{"compound": "bare Ru(0001) versus AlN(0001), with NH2 on three in four of the top Al atoms and NH3 on the rest", "system": "initial uptake of bis(ethylcyclopentadienyl)ruthenium after the inhibitor 3-hexyne (100 Pa; a full layer wherever it stays), precursor at 10 Pa", "method": "transition-state theory on rev-vdW-DF2//r2SCAN+rVV10 (no better than guessing on published processes)", "remark": "this method missed its lab check on sticking probabilities; first steps on ideal surfaces, not a film's selectivity; this approach missed its lab check on selectivity; uptake on AlN may be too low; uptake on Ru(0001) is rough", "log10 of the uptake rate on Ru(0001) over that on AlN (150 °C)": 17.2, "log10 of the uptake rate on Ru(0001) over that on AlN (250 °C)": 13.7, "log10 of the uptake rate on Ru(0001) over that on AlN (350 °C)": 11.3}